Calculated properties

According to ωB97X-D3(BJ), gaseous LuI2⁺ (singlet, cation of: lutetium diiodide) has a r(Lu-I) (center to ligand) of 2.627 Å and a ∠I–Lu–I of 116 degrees.